Calculated properties

Ba7C36Ga6 [No. 189] / r2SCAN / elastic shear modulus: 63 GPa / E: 156 GPa
BNbW2 [No. 86] / r2SCAN / elastic shear modulus: 123 GPa / E: 322 GPa
α-zinc pyrovanadate / r2SCAN+rVV10 / elastic shear modulus: 32 GPa / E: 81 GPa
CaHf2S6Sn [No. 26] / r2SCAN+rVV10 / elastic shear modulus: 24 GPa / E: 61 GPa
B3O6Sn [No. 146] / r2SCAN / elastic shear modulus: 28 GPa / E: 65 GPa
FeMnSi2Y [No. 119] / r2SCAN / elastic shear modulus: 82 GPa / E: 196 GPa
Cl10Cr2F2KTl3V2 [No. 1] / r2SCAN / elastic shear modulus: 6 GPa / E: 16 GPa
AsPt15RuS15 [No. 1] / r2SCAN / elastic shear modulus: 51 GPa / E: 136 GPa
Al2As3In2LiSe2 [No. 119] / r2SCAN+rVV10 / elastic shear modulus: 26 GPa / E: 67 GPa
As2Be2Ge3Te [No. 115] / r2SCAN+rVV10 / elastic shear modulus: 53 GPa / E: 128 GPa
Mg6Sb2Te3 [No. 44] / r2SCAN+rVV10 / elastic shear modulus: 15 GPa / E: 40 GPa
AlMn2W [No. 225] / r2SCAN / elastic shear modulus: 80 GPa / E: 204 GPa
Ta7Nb12N20 [P-6m2] / PBEsol / elastic shear modulus: 223 GPa / E: 550 GPa
HfTa3C4 [Pm-3m] / r2SCAN / elastic shear modulus: 229 GPa / E: 553 GPa
La4N5Zr [No. 12] / r2SCAN / elastic shear modulus: 78 GPa / E: 195 GPa
AgF7Hf [No. 4] / r2SCAN+rVV10 / elastic shear modulus: 23 GPa / E: 58 GPa
CsMnO4 [Pnma] / r2SCAN+rVV10 / elastic shear modulus: 8 GPa / E: 21 GPa
AsPt4Te3 [No. 166] / r2SCAN / elastic shear modulus: 20 GPa / E: 50 GPa
F4Li2Zn [No. 65] / r2SCAN / elastic shear modulus: 27 GPa / E: 69 GPa
As3Co2Ge3Ir [No. 7] / r2SCAN / elastic shear modulus: 84 GPa / E: 209 GPa
L10 PdAg [P4/mmm] / r2SCAN / elastic shear modulus: 44 GPa / E: 118 GPa
AgF18Pt3 [No. 148] / r2SCAN / elastic shear modulus: 2 GPa / E: 6 GPa
ScS [P63/mmc] / PBEsol / elastic shear modulus: 69 GPa / E: 172 GPa
Hf3NiPt2Sn3 [Imm2] / r2SCAN / elastic shear modulus: 76 GPa / E: 194 GPa
Ag4Sn3Te8Y [No. 166] / r2SCAN / elastic shear modulus: 22 GPa / E: 59 GPa
Ac2Pd6Si [No. 164] / r2SCAN / elastic shear modulus: 31 GPa / E: 86 GPa
BiCsTe2 [No. 166] / r2SCAN+rVV10 / elastic shear modulus: 16 GPa / E: 40 GPa
S20Ti17 [No. 160] / r2SCAN / elastic shear modulus: 72 GPa / E: 174 GPa
K2Te3Y [No. 10] / r2SCAN / elastic shear modulus: 12 GPa / E: 30 GPa
KSnF3 (potassium trifluorostannate(II)) [No. 19] / r2SCAN+rVV10 / elastic shear modulus: 7 GPa / E: 19 GPa
In3GaSb4 [P-43m] / r2SCAN+rVV10 / elastic shear modulus: 25 GPa / E: 63 GPa
O2PtSc [No. 166] / r2SCAN / elastic shear modulus: 62 GPa / E: 167 GPa